Simulation summary

According to r2SCAN ΔSCF, an In atom (neighbours O at 2.01, 2.06, 2.11 and 2.16 Å; nearest metal Zn at 2.92 Å; 2.59 Å from the defect) at an O vacancy (charge +2; the missing O was bonded to 2 In and 1 Ga; nearest metals Ga at 1.8 Å, In at 2.4 Å, In at 2.6 Å, Zn at 3.2 Å and In at 3.5 Å) in amorphous In-Ga-Zn-O (In:Ga:Zn = 5:1:6) (remark: not checked against measurements; a learned potential made the glass; without the cell's charged background, about 0.2 eV higher per unit of positive charge) has an In 3d binding energy relative to the average for indium in the defect-free film of 0.65 eV. At the RPBE//rev-vdW-DF2 level, CH₃CHOH* on Ir(111) with C5H5 preadsorbed at 1.9 nm⁻² (1.61 nm² cell) (remark: the same calculation in rev-vdW-DF2 missed its lab check on clean surfaces; the layer has a lower arrangement that the search missed; the clean surface's cell may differ in width) shows a weakening of adsorption relative to the clean surface (positive if weaker) of 0.29 eV. According to PBE0-D3(BJ)/SMD//B3LYP-D4, the aqueous cleavage of the Si-N bond of SiF3-NHSiH3 (a cluster model of silicon nitride) by OH⁻ (6 further explicit waters, etchant at 1 mol/L, a second alternative to the lowest path found, associative path) (remark: this method missed its lab check; ωB97M-V's Si-N barriers are far below those from measured etch rates) has a Gibbs free energy barrier at 25 °C (largest rise from the reactants or any preceding minimum) of 66.1 kJ mol⁻¹. According to DFT (r2SCAN), a Tc-for-Si substitution (Tc(Si)) in low quartz (SiO₂) (net spin 3 μB at charge 0 and 4 μB at charge -1) has a configuration-coordinate difference ΔQ between the q = 0 and q = -1 equilibrium geometries of 4.58 amu^½ Å and a largest atomic displacement between the 0 and -1 charge states of 0.44 angstrom. According to DFT (r2SCAN), an O atom (bonded to 3 In and 1 Zn; to 2 In and 1 Zn without the defect; 2.91 Å from the defect) at an O vacancy holding two H (charge 0; as two H on metals; the missing O was bonded to 4 In; nearest metals In at 1.7 Å, In at 2.4 Å, In at 2.4 Å, In at 2.8 Å and Zn at 3.7 Å) in amorphous In-Zn oxide (In:Zn = 2:1) (remark: not checked against measurements; a learned potential made the glass; includes a lasting rearrangement of the glass; with the core hole its sign may differ) has an O 1s XPS binding energy shift (initial-state approximation) referenced to the mean of all O sites in the defect-free film of 0.06 eV and an O 1s binding energy shift without final-state effects, relative to the same atom in the absence of the defect of 0.24 eV. At the CCSD(T)//ωB97X-D3(BJ) level, the gas-phase ion-pair formation e⁻ + VCp(OH) → V(OH)⁺ + Cp⁻ + e⁻ (remark: not checked against measurements) shows a 0 K thermochemical threshold energy of 9.88 eV. According to HSE06 on r2SCAN+rVV10 geometries, antipolar o-Hf₀.₅Zr₀.₅O₂ (Pbca) with 6.25% Tm cation substitution compensated by 1.56% vacancies on the O sublattice (stress-free, one quasi-random Hf15Zr15Tm2O63 cell) (remark: not checked against measurements) has an energy difference from the polar Pca2_1 phase, E − E(Pca2_1) of -7.0 meV per formula unit. At the r2SCAN+rVV10 level, the reaction Si-N + HBr → Si-Br + H-N of one molecule with one Si-N bond in Si-rich hydrogenated amorphous silicon nitride (a-SiN:H, 13 at.% H, Si₅₂N₅₆H₁₆ supercell) (at one 1.82 Å bond picked as typical, with the attacked Si bonded to 3 N and 1 Si, and the leaving N to 3 Si at angles of 104° and 113° to the bond) (remark: the glass is a bond-switching model; the molecule falls apart with no barrier; the attacked bond doesn't fully break) shows a ZPE(products) − ZPE(free reactant molecule) − ZPE(empty glass) of 0.17 eV. According to r2SCAN molecular dynamics, the recoil ejection of GeF from the surface of initially bare Ge(100), with buckled dimers (p(2×2)), then modified (added F: 12.5 per nm²) (kick along the outward normal to the group GeF as a whole, which has 2 Ge-Ge and 2 Ge-F bonds to the surface and whose Ge lies 1.73 Å below the highest atom, 1.28 nm² cell at 0 K) (remark: this method missed its lab check on differences between elements' cohesive energies; the threshold for a recoil of one of its atoms alone could be quite different) has a threshold recoil energy of 5.46 eV and an Eth(recoil)/E_removal(frozen atoms) of 1.06. At the rev-vdW-DF2 level, Al(CH₃)F on Al-terminated Ni₂Al₃(101̄1) (remark: this method missed its lab check) shows an energy of formation from Al(s), CH₄(g), HF(g) and H₂(g) of -1.86 eV. At the RPBE level, H diffusion along the coincidence interface of Rh(111) with bcc Ta(110) (matched at 6:5 surface cells, rotated by 19.5°, Ta strained by -0.4% and -2.4%) (remark: the same calculation in r2SCAN missed its lab check; an idealized interface; metastable, as the host can rebuild around the defect; the defect probably lies lower away from the interface) shows an activation enthalpy of diffusion in the [1̄01] direction, including any defect formation enthalpy of 0.41 eV, an activation enthalpy of diffusion in the [12̄1] direction, including any defect formation enthalpy of 0.41 eV, an activation energy difference relative to bulk diffusion, along the easiest direction of 0.04 eV and an activation enthalpy of s·δ·Dgb relative to volume diffusion, lowest-energy direction of -0.07 eV. At the RPBE//rev-vdW-DF2 level, CH₂ adsorbed on the MeCp-precovered Ru(0001) surface (1.9 MeCp/nm²) (1.59 nm² cell) (remark: the same calculation in rev-vdW-DF2 missed its lab check on clean surfaces; the clean surface's cell may differ in width) shows a weakening of adsorption relative to the clean surface (positive if weaker) of 0.13 eV. At the DFT (r2SCAN) level, wurtzite GaN with Zn on 25% of the cation sites and Ge on 25% of the cation sites (stress-free, one quasi-random Ga24Zn12Ge12N48 cell, lowest unconstrained path found for polarization reversal in 48 formula units) (remark: not checked against measurements) shows a polarisation switching barrier of 111.2 meV per formula unit. According to RPBE//rev-vdW-DF2, the surface dissociation step AlCl₃* + * → AlCl₂* + Cl* on Al/Ru-terminated RuAl(110) (remark: it probably has a faster way to split) has an intrinsic activation energy of the surface step, from the adsorbed reactant of 0.17 eV and a transition-state energy referenced to the vapour-phase reactant of -1.04 eV. At the hybrid DFT (HSE06) level, the Al–Al complex (Al(Hf)–Al(Hf)) in ordered Hf₀.₅Zr₀.₅O₂ (Pc) (polar orthorhombic phase, Hf and Zr in alternate (001) planes, charge -1, spin 1/2, about C1 symmetry, nucleus: Zr with 7 O at 2.03 to 2.33 Å, 2.22 Å from the atom with the most spin) (remark: this charge is never the stable one; the isotropic part lacks core polarization) shows a Zr-91 spin-dipolar hyperfine constant A_dip (A∥ = A_iso + 2A_dip) of -0.55 MHz. According to ωB97M-V//ωB97X-D3(BJ), the reaction of AlHCl₂ with H₂ to form AlH₂Cl and HCl in the gas phase has a heat of reaction ΔH at 298 K of 144.5 kJ mol⁻¹, a ΔGr at 1 bar and 100 °C of 136.7 kJ mol⁻¹, a ΔGr at 1 bar and 200 °C of 134.9 kJ mol⁻¹, a ΔGr at 1 bar and 300 °C of 133.2 kJ mol⁻¹ and a ΔGr at 1 bar and 400 °C of 131.7 kJ mol⁻¹. At the DFT (r2SCAN) level, an In atom (bonded to 5 O; 3.91 Å from the defect) at interstitial H (charge -1; as H on metal; nearest metals In at 2.0 Å, In at 2.1 Å, In at 2.4 Å, In at 2.8 Å and In at 3.3 Å) in amorphous In2O3 (remark: such values missed their lab check, which had only other elements; a learned potential made the glass; usually not the lowest form at this charge) shows a ¹¹⁵In C_Q of -307 MHz and a quadrupole asymmetry parameter η of 0.38. At the rev-vdW-DF2 level, the reaction Mo((CH3)3CN)2Cl2* → Mo((CH3)3CN)Cl2* + (CH3)3CN* on Mo(110) precovered with 3.4 C2H5 per nm² (1.75 nm² cell) (remark: this method missed its lab check on clean surfaces' barriers; it may split as it lands) shows an intrinsic activation energy of the surface step, from the adsorbed reactant of 0.72 eV. At the DFT (PBEsol) level, a single Co adatom on Ta(110) with Ge in a quarter of its top layer (remark: the same calculation in r2SCAN+rVV10 missed its lab check on metal adatoms; the adatom is metastable, as it's lower once it enters or rearranges the surface; the clean slab's structure differs between functionals; the added element's arrangement is assumed) shows an atomic adsorption energy with respect to the isolated atom (negative means binding) of -5.532 eV. At the HSE06 on r2SCAN geometries level, a Ga atom (with a share of the trapped electrons; neighbours O at 1.82, 1.86 and 2.05 Å; nearest metal In at 2.57 Å; 2.34 Å from the defect) at interstitial H (charge -1; as a hydroxyl; nearest metals Ga at 2.3 Å, Zn at 2.4 Å, Zn at 2.7 Å, In at 2.8 Å and Ga at 2.8 Å) in amorphous In-Ga-Zn oxide (In:Ga:Zn = 1:3:2) (remark: such values missed their lab check; a learned potential made the glass; metals trap two of the electrons, and in HSE06 such forms are almost never as stable as charge +1; includes a lasting rearrangement of the glass) shows a nuclear quadrupole coupling constant C_Q of ⁷¹Ga of 34.5 MHz and a quadrupole asymmetry parameter η of 0.47. According to hybrid DFT (HSE06), the N–S complex (N(O)–S(O)) in beta-Ga₂O₃ (C2/m) (charge 0, spin 1/2, on the O site with 3 Ga at a mean 1.91 Å and the O site with 3 Ga at a mean 1.87 Å, about C1 symmetry, nucleus: S with 3 Ga at 2.19 to 2.28 Å, part of the defect, 3.21 Å from the atom with the most spin) (remark: this charge is never the stable one; the isotropic part lacks core polarization) has an A_iso(³³S) of 0.09 MHz and a uniaxial hyperfine constant (A∥ − a)/2 of sulfur-33 of 3.06 MHz. According to HSE06 (relaxed in HSE06), the chlorine-on-oxygen substitutional defect in amorphous indium-gallium-zinc oxide (In:Ga:Zn molar ratio of 1:1:2) (at an O site originally bonded to Zn at 1.94 Å, Zn at 2.00 Å, In at 2.12 Å, Ga at 2.14 Å) (remark: a learned potential made the glass; not checked against measurements; one site in one model; includes a lasting rearrangement of the glass) has a Fermi level, counted upwards from the conduction band minimum, at which the ion takes two electrons and parts into a neutral O vacancy and a distant ion (charge +1) of 0.31 eV. According to DFT (r2SCAN), an O atom (bonded to 4 In at 2.09 to 2.25 Å) (the lower in coupling of 2 such) in amorphous In-Ga-O with In:Ga = 3:1 (defect-free, quenched sample 8) (remark: such values missed their lab check; a learned potential made the glass) has an electric quadrupole coupling constant C_Q of the O-17 nucleus of -1.68 MHz and a quadrupole asymmetry parameter η of 0.73. At the r2SCAN on HSE06 geometries level, the Zr–vacancy complex (Zr(Hf)–V(O)) in monoclinic HfO₂ (P2₁/c) (charge +1, spin 1/2, on the O site with 3 Hf at a mean 2.08 Å, about C1 symmetry, nucleus: Hf with 6 O at 2.03 to 2.22 Å, 3.43 Å from the atom with the most spin) shows a site spin magnetisation (Voronoi-cell integration) of 0.181 electrons. According to DFT (r2SCAN), an Au-for-Pt substitution (Au(Pt)) in PtAl₂ (Fm3̄m) has a Bader charge on Au of -3.38 e, an atomic magnetic moment of gold of 0 μB, a trace of the relaxation volume tensor of 3.2 Å³ and a d_min(Au-Al) of 2.62 angstrom. According to DFT (r2SCAN), ScN (Fm3̄m) (in tension along [110], other stresses relaxed) (remark: past the first instability in r2SCAN) has a ΔV/V0 at 37.5% tensile strain of 31.3 %. According to hybrid DFT (HSE06), interstitial H (charge 0; as H on metal; nearest metals Ga at 2.0 Å, Ga at 2.4 Å, Ga at 2.9 Å, Ga at 3.0 Å and Ga at 3.0 Å) in amorphous Ga-Zn-O with Ga:Zn = 5:1 (remark: not checked against measurements; a learned potential made the glass) has an energy gained per defect on disproportionation into the two neighbouring charge states, positive if this form is never stable, hydride only at -1 of 1.94 eV. According to RPBE on rescaled r2SCAN geometries, a freestanding 0.65-nm-thick (0001)-oriented thin film of Os (P6₃/mmc) (3 atomic layers, with 7.7 Cl atoms/nm² adsorbed in an ordered layer on the top face, 300 K, current along [11-20]) (remark: not checked against measurements; the adsorbed atoms are so close that they probably repel and overlap) has a ballistic conductance per unit width G/W of 9.39 G₀/nm, a ballistic conductance per unit cross-sectional area of 1.11 ×10¹⁵ S/m², an area-normalized ballistic conductance relative to bulk of 0.952, a conductivity relative to bulk at the same constant relaxation time of 0.753 and a ballistic conductance ratio G/G_clean (same crystallographic direction) of 0.757. At the DFT (r2SCAN) level, H in an interstitial position (Hᵢ) in CoSi (P2₁3) (most stable site, H next to 3 Co and 3 Si) shows a smallest ħω of the three localized H modes in a rigid host lattice of 134 meV, an energy quantum of the second-highest of the three localised hydrogen vibrations with the host held fixed of 146 meV and a highest H vibrational frequency ħω in the rigid-lattice approximation of 146 meV. At the r2SCAN+rVV10 level, the ligand transfer F* + CCl4 → Cl* + CFCl3, which hands Cl to a top Al atom (originally bonded to 2 O and 2 F) on amorphous Al₂O₃ surface with an F coverage of 7.2 nm⁻² (1.11 nm² cell) (remark: not checked against measurements; one patch of a glass that a learned potential made; the surface is metastable, as it has a lower form) shows an adsorption energy of the unreacted molecule (negative = exothermic) of -0.60 eV, a reaction energy from the separated reactants to the separated products of -0.03 eV, a reaction energy before product desorption, relative to the separated reactants of -0.48 eV and a ΔE_des of the gaseous product of 0.45 eV. At the r2SCAN on r2SCAN+rVV10 geometries level, a slab model of the tetragonal ZrO₂ (101) surface (P42/nmc, free-standing, 6 cation layers) (indexed on a 3.6 × 3.6 × 5.2 Å cell, bare, doped with 1 Ce for Zr per 45 Å² cell, dopants in the second cation layer) (remark: the same calculation in r2SCAN+rVV10 missed its lab check) shows a ΔE_seg(Ce) relative to the middle of the film, < 0 if favorable of -0.038 eV per Ce. According to DFT (r2SCAN), the C–Zn complex (C(N)–Zn(Al)) in AlN (in its lowest form at each charge) (remark: the pair may not be bound; not checked against measurements) has a relaxation volume in charge state -2 with the Fermi level at the valence band maximum of 8.5 Å³, a relaxation volume ΔV_rel of the -2 charge state, Fermi energy at the conduction band edge of -5.0 Å³, a dΔE_f/dε for (001) in-plane biaxial strain (positive in tension), q = -2, εF = 0 at the VBM of -408 meV/% and a ∂E_form/∂ε for [100] uniaxial loading with free lateral relaxation, tensile strain positive, charge -2, Fermi energy at the VBM of -146 meV/%.